PBE0 run on Rb3ScF6 (Fm-3m) finished: calculated electronic band gap = 8.95 eV